Computed values

CaRhIn4 (space group Pmma, orthorhombic), Pb replacing In (next to 2 Ca, 8 In and 2 Rh), sublattice concentration 1/16 / HSE06 hybrid DFT (remark: doubtful: it includes the strain energy of another functional's geometry) / substitution energy E_sub 0.45 eV
Sc4AsSe3 (space group Cmmm) / DFT-LDA / average DOS within approximately ±0.4 eV of the Fermi level 0.540 states/eV per atom
Sn3Si6C (space group Imm2, orthorhombic) / r2SCAN meta-GGA / computed energy band gap 0.00 eV
ScTi4In5 (space group P4/mmm, tetragonal), (101) face, 11.9 Å thick layer / optPBE-vdW / work function 3.87 eV
CaHgBr2 (space group R-3m, rhombohedral), (11-20) face, 10.4 Å thick layer / DFT (PBEsol) / VBM depth below vacuum 5.10 eV
Zr3TiMoC5 (space group Cm, monoclinic), neutral C vacancy (site 2 of 5), supercell of 30 atoms / HSE06 hybrid DFT / average DOS within approximately ±0.4 eV of the Fermi level 0.251 states/eV per atom
Ca2Pd2Au3 (space group C2/m, monoclinic), (001) face, 12.8 Å thick layer / r2SCAN+SOC / average DOS within approximately ±0.2 eV of the Fermi level 0.339 states/eV per atom
ScSbO4 (space group P21/c), (001) surface, 10.5 Å film / r2SCAN+D3(BJ) / EA 4.39 eV
Ta4WMo (space group P4/mmm, tetragonal), (110) face, 4.5 Å thick layer / EAM (force field) / specific surface energy 2.07 J m⁻²
Pb2Sn2SeTe3 (space group C2/m, monoclinic), (010) face, 4.4 Å thick layer / r2SCAN meta-GGA / average nearest-neighbour interatomic distance 2.907 Å / height difference between the highest and lowest nuclei in the film 2.408 Å / shortest interatomic distance 2.746 Å
TiVMo2Pd2 (space group Imma, orthorhombic) / r2SCAN-L / atomic volume 15.2 A^3/atom
In5Ga3TeSe7 (space group Pm, monoclinic), neutral Se vacancy (site 3 of 7), supercell of 32 atoms / HSE06+D3(BJ) / computed largest Eg near the Fermi energy 0.938 eV / computed gap between the highest occupied and lowest unoccupied levels 0.938 eV
Hg2Zn8S2Te5Se3 (space group C2, monoclinic) / CAM-B3LYP / strong optical absorption onset E_onset at 10 μm⁻¹ 4.752 eV / R at 589 nm 15.68 % / refractive index n (λ = 589 nm) 2.311 / imaginary part of the refractive index at 589 nm 0.000 / refractive index n (λ = 193 nm) 2.914 / imaginary part of the refractive index at 193 nm 0.842
FeZn2Al6 (space group P-62m, hexagonal) / BEEF-vdW / average DOS within approximately ±0.4 eV of the Fermi level 0.452 states/eV per atom
antifluorite magnesium germanide / r2SCAN0 / atomic volume 21.2 A^3/atom
CaHg2 (space group P6/mmm, hexagonal), (11-20) face, 7.3 Å thick layer / r2SCAN+D3(BJ)-ATM+SOC / work function 3.83 eV
Mg3ZnN (space group Pm-3m, cubic) / DFT (PBEsol) / compression modulus 75 GPa
RbBS3 (space group P21/c), (001) surface, 8.4 Å film / HISS (remark: doubtful: it includes the strain energy of another functional's geometry) / specific surface energy 0.26 J m⁻²
BaCa3Ge2 (space group Pmc2_1, orthorhombic), (010) face, 9.0 Å thick layer / r2SCAN+D3(BJ) / VBM depth below vacuum 2.74 eV
FrAsTeO6 (space group P312, trigonal) / r2SCAN meta-GGA / computed largest Eg near the Fermi energy 3.564 eV / computed gap between the highest occupied and lowest unoccupied levels 3.564 eV
V2NAs (space group P63/mmc) / DFT-LDA / average DOS within approximately ±0.4 eV of the Fermi level 0.785 states/eV per atom
MnS2 (manganese disulfide), neutral S vacancy in a sheet, supercell of 36 atoms / HSE06 hybrid DFT / computed largest Eg near the Fermi energy 0.520 eV / computed gap between the highest occupied and lowest unoccupied levels 0.000 eV / total magnetization of the cell 38 μ_B / maximum site-projected spin moment 3.781 μ_B
Mg3Sc2SiO8 (space group Cm, monoclinic), neutral Mg-on-Sc antisite defect (site 1 of 2), pure-element reservoirs, 28-atom supercell / DFT (PBEsol) / defect formation enthalpy ΔHf 4.90 eV
YGaN2 (space group P3m1, trigonal), (11-20) face, 5.3 Å thick layer / TM (remark: doubtful: the cell isn't fully relaxed) / VBM depth below vacuum 3.82 eV